Calculated properties

Calculations on a Zn atom (bonded to 5 O at 1.94 to 2.35 Å) in amorphous In-Ga-Zn-O (In:Ga:Zn = 1:2:1) (pristine structure from quench run 8) with HSE06 on r2SCAN geometries (remark: such values missed their lab check; a learned potential made the glass) yield a quadrupole coupling C_Q of ⁶⁷Zn of 24.0 MHz. Calculations on interstitial Pt in CaF2 (space group Fm-3m) (with the pure elements as reservoirs) with HSE06 hybrid DFT (remark: a lower state may be missing; the guest may have taken a host atom's site; a hybrid suits this metal reservoir poorly; not checked against measurements) yield a formation energy with Fermi level at valence band top (charge +4) of -6.47 eV and a formation energy with Fermi level at valence band top (charge +3) of -4.35 eV. Calculations on an F atom (bonded to 3 Ta of the surface; one of 2 alike) of reacted WF6 (split into F4W (on Ta) and 2 × F (on Ta)) on bare Ta(110) surface (adsorbate coverage of 0.81 per nm²) with r2SCAN on r2SCAN+rVV10 geometries (remark: other products may be lower) yield a Bader charge of F (ground state) of -0.77 e, a Bader charge of F (with the core hole, counting its charge) of -0.09 e and an adsorbate's gain of Bader electrons with the core hole (which overstates the charge transfer) of 0.40. Calculations on Sc on Zn's site in MgZnSe2 (space group P-4m2) (an ordered alloy, with the pure elements as reservoirs) with rev-vdW-DF2 with HSE06 band edges (remark: not checked against measurements) yield a formation energy with Fermi level in mid gap of -1.72 eV and a most stable charge with Fermi level in mid gap of 1 e. Calculations on Ge–Ge bond cleavage in Ge(GeH₃)₂(OH)-GeH₃ (Ge cluster model) by H2O, assisted by NH₃, in aqueous solution (1 M etchant, 3 more waters treated explicitly, associative channel) with ωB97M-V/C-PCM//B3LYP-D4 (remark: this method missed its lab check) yield a Gibbs energy of the reactant complex relative to the separated reactants (25 °C) of 27.3 kJ/mol, a Gibbs energy of the first intermediate relative to the separated reactants (adduct, 25 °C) of 67.2 kJ/mol, a Gibbs energy of the second transition state relative to the separated reactants (Ge-Ge breaks, 25 °C) of 100.6 kJ/mol, a Gibbs energy of the second intermediate relative to the separated reactants (with the bond broken and a new group on the center, 25 °C) of 95.0 kJ/mol, a Gibbs energy of the third transition state relative to the separated reactants (H transfer, 25 °C) of 119.2 kJ/mol and a Gibbs energy of the product complex relative to the separated reactants (25 °C) of 19.2 kJ/mol. Calculations on the first transition state in the aqueous cleavage of the Mo-O bond of MoO2(OH)-OMoO2OH (a cluster model of MoO3) by F⁻ (no further explicit waters, etchant at 1 mol/L, a path on which the metal first binds the new group; at this point: Mo-F forms and H transfer) with ωB97M-V/SMD//B3LYP-D4 yield a Mo-O Wiberg bond order (bond to the leaving group) of 0.73, an intrinsic atomic orbital charge on the central Mo of 1.93 e, an intrinsic atomic orbital charge on the leaving O of -0.82 e and a Mo-F Wiberg bond order (forming bond) of 0.14. Calculations on a free-standing [111] nanowire (d = 2 nm) of IrAl (space group Pm3̄m, cubic) (122-atom Al₆₁Ir₆₁ repeat unit) with r2SCAN meta-GGA yield a mean change in bond length on relaxing from the ideal cut of -0.5 % and a largest distance between nuclei across the wire of 19.2 Å. With optB86b-vdW on r2SCAN geometries, we obtain for Cr on Si's site in NbSi2 (space group P6222) (remark: not checked against measurements) a solution energy (against bulk Cr and bulk Si) of 2.04 eV.